First-principles data

Formula	Symmetry	Theory	Calculated min. direct gap (incl. SOC) [eV]
NaTlP₂O₇	#2	r²SCAN	2.54
CeGaSbO₆	#163	r²SCAN	1.77